Computed values

| crystal | space group | case | method | remark | result |
|---|---|---|---|---|---|
| unsupported (110) nanosheet comprising 6 cationic layers of t-HfO₂ (P42/nmc) | - | H₂O adsorbed on both surfaces at 4 per 26 Å² each, indexed to lattice parameters 3.6, 3.6 and 5.2 Å | HSE06 on r2SCAN+rVV10 geometries | not checked against measurements; some molecules are loosely bound and turn easily; the bare film was held to its symmetry; sensitive to the arrangement of H | IE shift vs. bare film (from bulk Ev, avg. of both faces) -1.69 eV |
| gas-phase reaction SiH3(NMe2) → SiH2 + HNMe2 | - | - | transition-state theory on PBE0-D3(BJ) | not checked against measurements; the saddle lies below the separated products | decadic logarithm of k∞ in s⁻¹ at a temperature of 200 °C -15.6; decadic logarithm of k∞ in s⁻¹ at a temperature of 300 °C -10.5; decadic logarithm of k∞ in s⁻¹ at a temperature of 400 °C -7.0 |
| InGaZnO₄ (amorphous) | - | Zn atom (bonded to 5 O; 2.77 Å from the defect) at interstitial H (charge +1; as a hydroxyl; nearest metals Ga at 2.4 Å, Zn at 2.5 Å, Zn at 2.7 Å, Zn at 2.8 Å and Ga at 3.0 Å) | HSE06 on r2SCAN geometries | such values missed their lab check; a learned potential made the glass | zinc-67 quadrupolar coupling C_Q -35.0 MHz |
| single gallium adatom on suspended monolayer HfS₂ (1T polytype) without defects | - | - | rev-vdW-DF2 on r2SCAN+rVV10 geometries | the same calculation in r2SCAN+rVV10 missed its lab check; may not be converged | energy at the penetration transition state, referenced to the free atom 1.88 eV |
| H atom transfer from adsorbed CH₂N to the Si-terminated NbSi₂(101̄2) surface, leaving HCN* | - | - | harmonic transition-state theory on r2SCAN+rVV10//rev-vdW-DF2 | the same calculation in rev-vdW-DF2 missed its lab check on barriers; the surface itself rearranges | log10(k1/s⁻¹), forward step, T = 200 °C 0.5; log10(k1/s⁻¹), forward step, T = 300 °C 2.7; log10(k1/s⁻¹), forward step, T = 400 °C 4.3 |
| reaction Mo((CH3)3CN)2(N(CH3)2)2(NH3)* → Mo((CH3)3CN)2(N(CH3)2)2* + NH3* on Mo/N-terminated β-Mo2N(001) | - | - | RPBE//rev-vdW-DF2 | this method puts whole depositions too far uphill; the program warned about an electronic state | surface reaction energy ΔE, each adsorbate in its own cell -1.16 eV |
| gas-phase electron-impact dissociative ionization PBr₃ + e⁻ → Br⁺ + PBr₂ + 2e⁻ | - | - | B2GP-PLYP-D3(BJ)//ωB97X-D3(BJ) | not checked against measurements | thermodynamic threshold (T = 0 K) 14.19 eV |
| CuBe | Pm3̄m | (112) APB, 1/2[111̄] translation across the fault plane | PBEsol on r2SCAN geometries | the same calculation in r2SCAN missed its lab check | planar fault energy 369 mJ/m² |
| a free-standing (110) film of 3 cation layers cut from tetragonal (P42/nmc) ZrO2 | - | indexed on a 3.6 × 3.6 × 5.2 Å cell, bare | r2SCAN+rVV10 | not checked against measurements | total energy of the corresponding bulk phase relative to the bulk m-phase (P21/c) 60.9 meV per cation |
| F atom transfer from adsorbed Al(C₂H₅)F to the Al-terminated RuAl(100) surface, leaving Al(C₂H₅)* | - | - | rev-vdW-DF2 | this method missed its lab check | activation barrier relative to the adsorbed reactant 0.81 eV |
| Y₃GaC | Pm3̄m | at the r2SCAN equilibrium geometry | r2SCAN+SOC | its Fermi surface is small, so slight doping could change this greatly | ⟨vF⟩ 2.50 ×10⁵ m/s |
| surface reaction CH₂C(O)O_ads → CHC(O)O_ads + H_ads on single-crystal Mo(321) | - | - | harmonic transition-state theory on rev-vdW-DF2 | this method missed its lab check on barriers | log10(k1/s⁻¹), forward step, T = 200 °C 8.3; log10(k1/s⁻¹), forward step, T = 300 °C 9.1; log10(k1/s⁻¹), forward step, T = 400 °C 9.8; log10(k_rev/s⁻¹) at 300 °C, per site at unit coverages 4.4 |
| hydroxyl-terminated α-Al₂O₃(0001) at a bridging OH coverage of 15.3 nm⁻² | - | O atom (bonded to C and Hf; accepting an H bond from O; one of 4 alike) of intact adsorbed Hf(OEt)4, areal coverage of 0.73 per square nanometer | r2SCAN ΔSCF on r2SCAN+rVV10 geometries | its lab check passed, but had no case like this | BE(O 1s) relative to E_vac of the surface prior to adsorption (single-line experimental calibration) 535.79 eV; O 1s binding energy shift relative to the substrate peak 1.55 eV; initial-state O 1s chemical shift referenced to the substrate signal 1.54 eV; O 1s final-state shift vs. the substrate line 0.01 eV |
| bare Cu(111) | - | Cl atom (in Cl2Mo; bonded to Mo, and to Cu of the surface; one of 2 alike) of the adsorbed product of the step MoCl3* → MoCl2* + Cl* (earlier: MoCl5 dissociates at its bond to Cl, then the fragment gives Cl to the face), coverage 1.14 per nm² | PBEsol ΔSCF on r2SCAN+rVV10 geometries | its lab check passed, but had no case like this; the product may have lower forms | BE(Cl 2p3/2) relative to the Fermi edge with single-line experimental calibration 198.41 eV |
| amorphous In-Ga-Zn oxide (In:Ga:Zn = 1:3:2) | - | Zn atom (bonded to 4 O; 3.42 Å from the defect) at interstitial H (charge -1; as H on metal; nearest metals Ga at 1.6 Å, Zn at 2.0 Å, Ga at 2.6 Å, Ga at 2.9 Å and Ga at 3.0 Å) | r2SCAN | such values missed their lab check; a learned potential made the glass; usually not the lowest form at this charge | zinc-67 quadrupolar coupling C_Q 23.0 MHz; EFG asymmetry parameter η 0.70 |
| the gas-phase dissociation Ga(CH2SiMe3)Cl2⁻ → Ga(CH2SiMe3)Cl⁻ + Cl | - | - | ωB97M-V//ωB97X-D3(BJ) | not checked against measurements | ΔE_diss(0 K) 3.53 eV |